With DFT (r2SCAN), we obtain for a-Mo–Al (72 at.% Mo and 28 at.% Al) (remark: a learned potential made the glass; some cells are partly ordered) a specific heat capacity in the harmonic approximation at 100 K of 0.177 J g⁻¹ K⁻¹, a specific heat capacity in the harmonic approximation at 150 K of 0.237 J g⁻¹ K⁻¹, a specific heat capacity in the harmonic approximation at 200 K of 0.269 J g⁻¹ K⁻¹, a specific heat capacity in the harmonic approximation at 250 K of 0.287 J g⁻¹ K⁻¹, a specific heat capacity in the harmonic approximation at 300 K of 0.297 J g⁻¹ K⁻¹ and a specific heat capacity in the harmonic approximation at 400 K of 0.309 J g⁻¹ K⁻¹. Calculations on non-crystalline SiPOx (Si:P = 71:29) with r2SCAN+rVV10 (remark: a learned potential made the glass) yield a specific heat capacity in the harmonic approximation at 100 K of 0.265 J g⁻¹ K⁻¹, a specific heat capacity in the harmonic approximation at 150 K of 0.412 J g⁻¹ K⁻¹, a specific heat capacity in the harmonic approximation at 200 K of 0.537 J g⁻¹ K⁻¹, a specific heat capacity in the harmonic approximation at 250 K of 0.642 J g⁻¹ K⁻¹, a specific heat capacity in the harmonic approximation at 300 K of 0.731 J g⁻¹ K⁻¹ and a specific heat capacity in the harmonic approximation at 400 K of 0.868 J g⁻¹ K⁻¹.